Calculated properties

Calculations on a surface Ir atom (bonded to 9 Ir, and to Hf of the adsorbate; level with the adsorbate-free surface's top heavy atom; one of 3 alike) beside reacted HfI4 (split into HfI3 (on Ir) and I (on Ir)) on pristine iridium (111) substrate (adsorbed at an areal density of 0.98/nm²) with r2SCAN on r2SCAN+rVV10 geometries (remark: other products may be lower) yield a Bader charge of Ir (ground state) of -0.30 e, a Bader charge of Ir (with the core hole, counting its charge) of -0.43 e and a range of the initial-state Ir 4f7/2 shifts over the like atoms (highest less lowest) of 0.08 eV.